DFT results

Q: What does HSE06 ΔSCF on r2SCAN+rVV10 geometries give for a Cl atom (bonded to Hf, and to 2 Zr of the surface) of intact adsorbed HfCl4 on bare monoclinic ZrO2(-111) (coverage 0.75 per nm²) (remark: its lab check passed, but had no case like this; partly dissociated, with a bond stretched by over 18%)?
A: The Cl 2p3/2 binding energy (referenced to the vacuum level of the adsorbate-free surface, calibrated to one measured line) is 203.66 eV.

Task: estimate the optB88-vdW//r2SCAN+rVV10 result for SiH2I2 adsorbed on amorphous SiO2 with 4.1 OH/nm² (1.45 nm² supercell) (remark: not checked against measurements; one patch of a glass that a learned potential made; the slab has a lower form).
Answer: E_ads of the molecule (negative = bound) -0.90 eV

Q: What does r2SCAN give for a nearest-neighbor V_C–V_Si pair in 4H-SiC (hexagonal (h) Si site and quasicubic (k) C site, spin moment 2 μB (q = 0) and 1 μB (q = -1), metastable at q = -1) (remark: the spin is unsure; such values missed their lab check)?
A: The emission FWHM at 0 K for electron capture in charge state 0 is 0.34 eV and the spectral width of the emission at T = 0 K (h⁺ capture, initial q = -1) is 0.34 eV.

Task: estimate the transition-state theory on optB88-vdW//r2SCAN+rVV10 result for the reaction Hacac → C5H7O2* + H* (by C-H scission; Hacac = acetylacetone (enol)) on bare Cu(111) (0.88 nm² cell, gas at 10 Pa) (remark: r2SCAN+rVV10 missed its lab check on sticking probabilities; assumes that the H is carried off).
Answer: common logarithm of the net per-site reaction rate in s⁻¹ at 150 °C, competition from other reactions ignored -6.2, common logarithm of the net per-site reaction rate in s⁻¹ at 250 °C, competition from other reactions ignored -5.2, common logarithm of the net per-site reaction rate in s⁻¹ at 350 °C, competition from other reactions ignored -4.6 and common logarithm of the net per-site reaction rate in s⁻¹ at 450 °C, competition from other reactions ignored -4.0

Task: estimate the rev-vdW-DF2 result for the reaction Ti(CH3CH(CH3)O)2* → Ti(CH3CH(CH3)O)(CH3C(CH3)O)* + H* on Si-terminated C49-TiSi2(021) (axes a < c < b) (remark: the barrier may be too low, as DFT didn't follow the whole path; the saddle is mainly another motion than the bond's breaking).
Answer: stretched C-H bond length in the TS geometry (bond breaking) 2.31 Å, magnitude of the TS imaginary frequency with the slab atoms held fixed 36 cm-1, net adsorbate charge at the transition state from Bader analysis -0.38 e and zero-point energy correction to the forward activation energy -0.16 eV

Q: What does r2SCAN-D4/SMD//B3LYP-D4 give for the wet-etch step in which aqueous HF2⁻ breaks the Ge-Sn bond of the GeSn cluster model GeH2(OH)-SnH3 (direct mechanism with no adduct intermediate, 3 additional explicit waters, etchant concentration 1 mol/L) (remark: this method missed its lab check)?
A: The ΔG‡ at 25 °C (maximum rise in G from the reactants or any prior minimum) is 95.5 kJ mol⁻¹ and the log10(k_Eyring/s⁻¹) per bond at 25 °C with 1 mol/L etchant is -3.9.

Q: What does r2SCAN+rVV10 give for wurtzite ZnO with Be on 25% of the cation sites ((0001) film at -2% biaxial strain, one quasi-random Zn36Be12O48 cell)?
A: The volumetric mass density is 5.558 g/cm^3, the effective IR-active phonon frequency for E ⊥ c is 476 cm-1 and the c-axis effective polar phonon wavenumber is 426 cm-1.

Task: estimate the HSE06 (relaxed in HSE06) result for interstitial H in amorphous In-Ga-Zn oxide (In:Ga:Zn = 2:1:3) (162-atom sample no. 7) (remark: a learned potential made the glass; the activation energy is too high, to judge by measurements).
Answer: long-range E_m from the lowest-energy site in the +1 charge state 1.21 eV

Task: estimate the PBEsol result for a Rh(401) slab (Fm-3m, No. 225) (unreconstructed (100) vicinal) (remark: not checked against measurements).
Answer: workfunction 4.92 eV
When Rh (Fm-3m) is measured, the work function is 4.98 eV (thermionic).

Task: estimate the rev-vdW-DF2 result for solid Nb(C7H7)(C5H4Me) (C7H7 has SMILES C1=CC=C[CH-]C=C1) (molecular crystal, P21/c symmetry, primitive-cell Z = 4, hypothetical structure with the Ta analogue as template) (remark: this method missed its lab check on differences between like compounds; this functional's sublimation energies depend on the pseudopotentials).
Answer: electronic energy change on sublimation (no vibrational terms) 104.4 kJ mol⁻¹, heat of sublimation at 298 K (approximated as static energy − 2RT) 99.4 kJ mol⁻¹, energy required to separate the crystal into isolated molecules frozen at their crystal geometry 105.6 kJ mol⁻¹ and energy change on relaxing an isolated molecule from its crystal geometry -1.2 kJ mol⁻¹

Q: What does LDA give for CaTiO3 with the perovskite structure (single-domain Pnma film, (001) epitaxy, isotropic in-plane strain 0%, pseudocubic b ≥ a, lattice vectors held fixed, 0 K) (remark: the same calculation in r2SCAN+rVV10 missed its lab check; functionals disagree over twofold along one direction; r2SCAN+rVV10 overestimates undoped CaTiO3's permittivity)?
A: The smallest eigenvalue of the static dielectric tensor is 173, the intermediate principal value of the static permittivity tensor is 194 and the static relative permittivity ε_r (maximum principal value) is 207.

Q: What does CCSD(T)//ωB97X-D3(BJ) give for F⁻ production by DEA to gas-phase SiFBr with SiBr as the neutral fragment (remark: not checked against measurements)?
A: The 0 K thermochemical limit for the reaction is 2.91 eV.

Q: What does r2SCAN give for an O atom (of a hydroxyl; neighbours Ga at 1.95 Å (which has 5 O), Ga at 2.03 Å (6 O), In at 2.32 Å (5 O); H at 0.994 Å; 0.99 Å from the defect) at interstitial H (charge +1; as a hydroxyl; nearest metals Ga at 2.5 Å, Ga at 2.6 Å, Ga at 2.6 Å, In at 2.8 Å and In at 2.9 Å) in amorphous InGaO_x (In/Ga = 2/1) (remark: such values missed their lab check; a learned potential made the glass)?
A: The oxygen-17 quadrupolar coupling C_Q is -5.14 MHz and the quadrupole asymmetry parameter η is 0.81.

Q: What does r2SCAN-D4//ωB97X-D3(BJ) give for the gas-phase oxidative addition Rh(C2H4)Cp + CH3CH2I → Rh(C2H4)(C2H5)CpI (remark: the same calculation in ωB97M-V missed its lab check on activation energies; backside and radical paths weren't searched)?
A: The enthalpic barrier at 298 K from infinitely separated reactants along the singlet reaction path is -16.2 kJ mol⁻¹.

Task: estimate the r2SCAN+rVV10 result for monoclinic P21/c Hf0.5Zr0.5O2 doped with 6.25% Si on the cation sites (epitaxially strained to the (111) plane of the polar phase at +3% biaxial strain, in its own lowest-energy orientation, single Hf15Zr15Si2O64 SQS).
Answer: average transverse effective charge Z*_T of Si 4.24 e, average transverse effective charge Z*_T of Hf 5.16 e, average transverse effective charge Z*_T of Zr 5.26 e and average transverse effective charge Z*_T of O -2.57 e

Q: What does PBE0-D3(BJ)//ωB97X-D3(BJ) give for the gas-phase dissociation MoCp(OH)2 → Mo(OH)2 + Cp (remark: not checked against measurements; a ground state's spin is unsure)?
A: The bond dissociation energy at 0 K is 3.37 eV.